DFT results

Task: estimate the r2SCAN+rVV10 result for a surface Al atom (bonded to 5 O, and to Cl of the adsorbate; 1.7 Å below the adsorbate-free surface's top heavy atom; one of 2 alike) beside the adsorbed product of the step O-H* + HfCl4 → O-HfCl3* + HCl on OH-terminated α-Al2O3(1-102) with terminal and bridging OH densities of 4.1 and 4.1 nm⁻², respectively (coverage = 0.82/nm2) (remark: the product may have lower forms).
Answer: shortest bond length Al-O 1.77 Å, longest bond length Al-O 1.99 Å and bond length Al-Cl (to the adsorbate) 2.39 Å